Computed values

crystal; space group; case; functional; longitudinal (P-wave) modulus fed into AMSET [GPa]
Sn3As4; P-43m; temperature: 900, bands: hse06, carriers: holes, doping: 19; strained cells' stresses (r²SCAN+rVV10); 80
ordered Bi2Se1.5S1.5; Pmc21; -; strained cells' stresses (r²SCAN+rVV10); 58
Sn2GeTe3; P3m1; temperature: 600, bands: hse06, carriers: electrons, doping: 19; strained cells' stresses (r²SCAN+rVV10); 67
Pd3TeO6; C2/m; temperature: 900, bands: hse06, carriers: electrons, doping: 19; strained cells' stresses (r²SCAN); 212
CuTeSeI; P21/c; temperature: 600, bands: hse06, carriers: holes, doping: 19; strained cells' stresses (r²SCAN+rVV10); 34
Ba2CdAsP; Cmc21; -; strained cells' stresses (r²SCAN+rVV10); 75
CuIn3Se5; P1; -; strained cells' stresses (r²SCAN+rVV10); 63
Ba3Th3Cu6Sb8; R3; temperature: 300, bands: hse06, carriers: holes, doping: 19; strained cells' stresses (r²SCAN+rVV10); 130
TiAuIn; F-43m; temperature: 300, bands: hse06, carriers: holes, doping: 19; strained cells' stresses (r²SCAN); 181
Cu2BeGeS4; I-42m; -; strained cells' stresses (r²SCAN); 147
Ca7Sn2Bi2; R-3m; temperature: 900, bands: hse06, carriers: holes, doping: 19; strained cells' stresses (r²SCAN); 55
KSnSb; R3m; temperature: 600, bands: hse06, carriers: electrons, doping: 19; strained cells' stresses (r²SCAN); 45
InRh3S6; I41/amd; temperature: 900, bands: hse06, carriers: holes, doping: 19; strained cells' stresses (r²SCAN+rVV10); 139
AgHg2AlTe4; I-4; temperature: 300, bands: hse06, carriers: electrons, doping: 19; strained cells' stresses (r²SCAN); 64
Cu3Au3Ta2Te8; R3m; temperature: 600, bands: hse06, carriers: electrons, doping: 19; strained cells' stresses (r²SCAN); 57
NaAgIn2Se4; R-3m; temperature: 600, bands: hse06, carriers: holes, doping: 19; strained cells' stresses (r²SCAN); 81